First-principles data

r2SCAN+U+rVV10 predicts that rhombohedral FeScW<sub>2</sub>O<sub>6</sub>F<sub>6</sub> (R3, rhombohedral) has a bulk modulus of 31 GPa.
r2SCAN+rVV10 gives monoclinic Cu<sub>3</sub>Mg<sub>3</sub>MnO<sub>8</sub> (C2/m, monoclinic) a bulk modulus of 149 GPa.
r2SCAN gives orthorhombic CaCr<sub>2</sub>S<sub>4</sub> (Pnma, orthorhombic) a bulk modulus of 90 GPa.
r2SCAN predicts that monoclinic Pd<sub>3</sub>Au<sub>8</sub> (C2/m, monoclinic) has a bulk modulus of 163 GPa.
r2SCAN predicts that rhombohedral MgThN<sub>2</sub> (R-3m, rhombohedral) has a bulk modulus of 133 GPa.
r2SCAN+U gives cubic SrCr<sub>3</sub>O<sub>4</sub> (Pm-3n, cubic) a bulk modulus of 152 GPa.
r2SCAN gives tetragonal Y<sub>2</sub>Rh<sub>5</sub>AlB<sub>2</sub> (P4/mbm, tetragonal) a bulk modulus of 186 GPa.
r2SCAN+rVV10 predicts that trigonal Co<sub>2</sub>FeNb<sub>3</sub>Te<sub>6</sub> (P31m, trigonal) has a bulk modulus of 47 GPa.
r2SCAN gives tetragonal Fe<sub>4</sub>CoBe<sub>20</sub>Al<sub>5</sub> (I-4, tetragonal) a bulk modulus of 141 GPa.
r2SCAN+rVV10 gives HgZn4Se5 (C2) a bulk modulus of 65 GPa.
r2SCAN predicts that orthorhombic Mn<sub>2</sub>Pt (Cmmm, orthorhombic) has a bulk modulus of 140 GPa.
r2SCAN gives IrZnCa2O6 (P21/c, #14) a bulk modulus of 153 GPa.